DFT results

| Formula | Space group | Case | Method | Remark | Result |
|---|---|---|---|---|---|
| isolated Cr atom on a suspended pristine 1T-PtS₂ monolayer | - | adatom binding site, substrate supercell of 48 atoms | r²SCAN+rVV10 | - | HOMO energy relative to the vacuum level on the atom's side -4.92 eV; absolute LUMO level on the vacuum scale, atom side -4.29 eV |
| bixbyite In2O3 | Ia-3 | N on O's site, charge +3, spin 1, about C1 symmetry, nucleus: In with 5 O at 2.09 to 2.19 Å, 3.43 Å from the atom with the most spin | HSE | the isotropic part lacks core polarization | indium-115 isotropic HFC constant -7.04 MHz; anisotropic ¹¹⁵In hyperfine interaction constant b (A∥ = a + 2b) 2.12 MHz |